Q: What does HSE06 give for a Ga dangling bond (backed by two Sb and one O) with added H near the interface of Al2O3 on Ga-terminated GaSb(001) (0.0 Å deep in GaSb, from interface 1 at its cation-terminated top (001) face bordering Al2O3) (remark: one site in one model; a lower structure may be missing; not checked against measurements)?
A: The binding energy (positive if bound) relative to interstitial H 7.5 Å into the GaSb (Fermi level at the VBM of GaSb) is 1.28 eV, the binding energy (positive if bound) relative to interstitial H 7.5 Å into the GaSb (Fermi level at mid-gap of GaSb) is 1.81 eV and the binding energy (positive if bound) relative to interstitial H 7.5 Å into the GaSb (Fermi level at the CBM of GaSb) is 1.43 eV.